Simulation summary

BaAl$_{2}$Te$_{2}$Se$_{2}$ [Cccm], 300 K | r2SCAN+rVV10 | frequency below which heat is carried (50%): 34 cm-1 | frequency below which heat is carried (90%): 131 cm-1
VO [Pmmn], 600 K | r2SCAN+U | frequency below which heat is carried (50%): 135 cm-1 | frequency below which heat is carried (90%): 244 cm-1
VS$_{3}$ [P2$_{1}$/m], 300 K | r2SCAN+rVV10 | frequency below which heat is carried (50%): 77 cm-1 | frequency below which heat is carried (90%): 165 cm-1
UP2S7 [Fddd], at 600 K | r2SCAN+rVV10 | frequency below which heat is carried (50%): 24 cm-1 | frequency below which heat is carried (90%): 56 cm-1
NiPdGaF$_{6}$ [C2/c], 600 K | r2SCAN+U | frequency below which heat is carried (50%): 48 cm-1 | frequency below which heat is carried (90%): 175 cm-1
Yb$_{2}$Sn$_{2}$O$_{7}$ [Fd-3m], 300 K | r²SCAN | frequency below which heat is carried (50%): 48 cm-1 | frequency below which heat is carried (90%): 190 cm-1
ZnNi$_{4}$O$_{5}$ [C2/m], 300 K | r2SCAN+U | frequency below which heat is carried (50%): 76 cm-1 | frequency below which heat is carried (90%): 229 cm-1
Al$_{2}$S$_{3}$ [R-3c], 300 K | r²SCAN | frequency below which heat is carried (50%): 115 cm-1 | frequency below which heat is carried (90%): 271 cm-1
ordered Mg$_{0.5}$Zn$_{0.5}$O [P3m1], 600 K | r²SCAN | frequency below which heat is carried (50%): 98 cm-1 | frequency below which heat is carried (90%): 255 cm-1
Ba3Sc2WO9 [P-3m1], at 600 K | r²SCAN | frequency below which heat is carried (50%): 68 cm-1 | frequency below which heat is carried (90%): 316 cm-1
CuAl3As2Se2 [P-4m2], at 300 K | r²SCAN | frequency below which heat is carried (50%): 46 cm-1 | frequency below which heat is carried (90%): 116 cm-1
B$_{2}$AsP [P-4m2], 300 K | r²SCAN | frequency below which heat is carried (50%): 149 cm-1 | frequency below which heat is carried (90%): 240 cm-1
Ga2Te5 [Cmc21], at 300 K | r2SCAN+rVV10 | frequency below which heat is carried (50%): 34 cm-1 | frequency below which heat is carried (90%): 87 cm-1
BaCa$_{2}$Y$_{6}$O$_{12}$ [P-6], 600 K | r²SCAN | frequency below which heat is carried (50%): 72 cm-1 | frequency below which heat is carried (90%): 221 cm-1
TiV$_{2}$O$_{6}$ [Cm], 300 K | r2SCAN+U | frequency below which heat is carried (50%): 71 cm-1 | frequency below which heat is carried (90%): 219 cm-1
KHoP$_{4}$O$_{12}$ [C2/c], 300 K | r²SCAN | frequency below which heat is carried (50%): 59 cm-1 | frequency below which heat is carried (90%): 449 cm-1
ScAlCO [R-3m], at 300 K | r²SCAN | frequency below which heat is carried (50%): 96 cm-1 | frequency below which heat is carried (90%): 295 cm-1
Sc$_{2}$TeSe$_{2}$ [Immm], 300 K | r2SCAN+rVV10 | frequency below which heat is carried (50%): 54 cm-1 | frequency below which heat is carried (90%): 150 cm-1
AlF$_{3}$ [Im-3], 600 K | r²SCAN | frequency below which heat is carried (50%): 193 cm-1 | frequency below which heat is carried (90%): 480 cm-1
Cu2MgSnS4 [I-42m], at 300 K | r²SCAN | frequency below which heat is carried (50%): 34 cm-1 | frequency below which heat is carried (90%): 59 cm-1
delafossite AgCrO$_{2}$, 300 K | r2SCAN+U | frequency below which heat is carried (50%): 132 cm-1 | frequency below which heat is carried (90%): 301 cm-1
BaFe$_{2}$(P$_{2}$O$_{7}$)F$_{2}$ [Pmmn], 300 K | r2SCAN+U | frequency below which heat is carried (50%): 50 cm-1 | frequency below which heat is carried (90%): 234 cm-1
PbCdOCl$_{2}$ [P2$_{1}$/c], 300 K | r²SCAN | frequency below which heat is carried (50%): 27 cm-1 | frequency below which heat is carried (90%): 197 cm-1
MnV$_{2}$O$_{6}$ [C2/c], 600 K | r2SCAN+U | frequency below which heat is carried (50%): 90 cm-1 | frequency below which heat is carried (90%): 754 cm-1